Computed values

near-interfacial O_i defect in the a-Al2O3/single-layer MoS2 heterostructure, 2.1 Å into the amorphous Al2O3 from interface 1, bonded to 1 Al + 1 O at charge +2, bonded to 2 Al + 1 H at charge -2; r2SCAN+rVV10 (remark: one site in one model; the defect moves or rebonds away from this site; the same calculation in HSE06 missed its lab check); disproportionation energy U_eff for 2 D^q → D^(q+1) + D^(q−1), q = -1 -0.68 eV
zinc-blende GaP [F-43m], N_P-S_P complex, charge 0, spin 1/2, about Cs symmetry, nucleus: N with 4 Ga at 2.03 to 2.05 Å, part of the defect, 2.05 Å from the atom with the most spin; DD-PBE0 on HSE06 geometries (remark: this charge is never the stable one); ¹⁴N isotropic hyperfine coupling constant 146 MHz; nitrogen-14 anisotropic hyperfine parameter (A∥ − a)/2 1.37 MHz; e²Qq/h (¹⁴N) -0.20 MHz; Voronoi spin population of the atom 0.091 electrons
monoclinic HfO2, Lu_Hf-Zr_Hf complex, charge -1, atom: O with 1 Zr at 2.00 Å, 1 Hf at 2.09 Å and 1 Lu at 2.15 Å, 2.0 Å from the defect; PBEsol ΔSCF on r2SCAN geometries (remark: such values missed their lab check); O 1s binding energy shift with respect to the corresponding site in the pristine bulk -0.50 eV; O 1s BE shift referenced to the mean over O sites in the pristine host -0.74 eV
reaction Si2H6* → 2 SiH3* on Si-terminated tetragonal MoSi2(112) precovered with 5.6 I per nm², 1.24 nm² cell; harmonic transition-state theory on rev-vdW-DF2 (remark: this method missed its lab check on clean surfaces' barriers; the barrier may be far too high, as the path may not begin at the reactant's lowest pose; the surface itself rearranges; the layer rearranges into a higher form than its reference, and a lower one may exist; the search may have missed a lower arrangement of the layer); log10 of the reactive sticking probability at 300 °C, assuming no blocking by the layer -16.5
rearranged form of bare β-Ga2O3(010), after adsorbing 7.3 HBr per nm², removal of one surface atom as H2O(g), 1.37 nm² cell; RPBE//r2SCAN+rVV10 (remark: not checked against measurements; a rebuilt layer, which a real surface needn't reach; an upper bound); energy required for removal at the least strongly held site found, any ligands being taken from the surface 1.23 eV
amorphous ternary oxide containing gallium and zinc in a mole ratio of 5 to 1, Ga atom (bonded to 5 O; 3.68 Å from the defect) at interstitial H (charge -1; as H on metal; nearest metals Ga at 1.6 Å, Ga at 2.1 Å, Ga at 2.5 Å, Ga at 3.0 Å and Ga at 3.7 Å); HSE06 on r2SCAN geometries (remark: such values missed their lab check; a learned potential made the glass; usually not the lowest form at this charge; includes a lasting rearrangement of the glass); gallium-71 quadrupolar coupling C_Q 7.3 MHz
aluminum phosphide AlP [F-43m], cleavage on the (100) plane, cut between atomic planes 1.37 Å apart, with Al outermost on one side and P on the other; DFT (r2SCAN) (remark: not checked against measurements; may depend on the slab's thickness); relaxed W_sep (1×1 cell, total for the two surfaces) 5.26 J/m2; sum of the unrelaxed surface energies of the two cleavage faces (γ_1 + γ_2) 5.38 J/m2; unrelaxed cleavage energy per broken bond 2.51 eV
a-InGaZnO (In:Ga:Zn = 1:1:2), H atom (neighbours Zn at 1.60 Å (which has 3 O), Zn at 1.85 Å (4 O); nearest O at 2.58 and 2.74 Å) at an O vacancy holding two H (charge 0; as two H on metals; the missing O was bonded to 1 Ga and 2 Zn; nearest metals Ga at 1.9 Å, Zn at 1.9 Å, Zn at 2.1 Å, Zn at 3.1 Å and Ga at 3.3 Å); DFT (r2SCAN) (remark: such values missed their lab check, which had only other elements; a learned potential made the glass); quadrupolar coupling C_Q(²H) 0.063 MHz; EFG tensor asymmetry 0.36
the reaction HCOOH* + I* → HCOO* + HI* on Mo(321) precovered with 5.4 I per nm², 1.11 nm² cell; r2SCAN+rVV10//rev-vdW-DF2 (remark: the same calculation in rev-vdW-DF2 missed its lab check on clean surfaces' barriers; the layer rearranges into a higher form than its reference, and a lower one may exist; the path's real top is probably higher; only an estimate, as no saddle converged; it binds differently on the clean surface); transition-state destabilisation relative to the clean surface, both energies referenced to the gas (positive = less stable) 2.20 eV
β-Si3N4(0001) with surface densities of 6.0 nm⁻² for NH2 and 6.0 nm⁻² for NH, band of the Si-N stretch of NH2 bonded to Hf and Si (one mode per cell) at the reacting site after the step N-Hf(NH2)(NEtMe)2* + NH3 → N-Hf(NH2)2(NEtMe)* + HNEtMe (earlier: Hf(NEtMe)4 binds at N-H and loses NEtMe as HNEtMe, then NH3 replaces the grafted group's NEtMe with NH2, releasing HNEtMe), 1.5 nm² cell; rev-vdW-DF2 (remark: not checked against measurements; the product may have lower forms); absolute IR intensity A per cell (E-field perpendicular to the surface) 30 km/mol
cyclo[CCHCHCHCHCH] adsorbed on Ru/Si-terminated CsCl-type RuSi(110) precovered with 12.3 Si per nm², 0.97 nm² cell; rev-vdW-DF2 (remark: the surface itself rearranges); adsorbate net charge from Bader charge analysis -0.70 e; ΔΦ_ads -0.50 eV; highest harmonic wavenumber of the adsorbate 3097 cm-1
Ta(110) with 3.3 Cl per nm² on its terrace, etch step *TaOCl + *Cl → TaOCl2(g) (the Ta is an adatom, and takes Cl from the terrace), 1.23 nm² cell; transition-state theory on rev-vdW-DF2//r2SCAN+rVV10 (remark: not checked against measurements; a higher saddle may lie on the way; the products lie above the transition state); log10 of the first-order rate constant k (s⁻¹) for crossing the barrier at 25 °C -1.2; log10 of the first-order rate constant k (s⁻¹) for crossing the barrier at 250 °C 4.7; log10 of the first-order rate constant k (s⁻¹) for crossing the barrier at 600 °C 7.9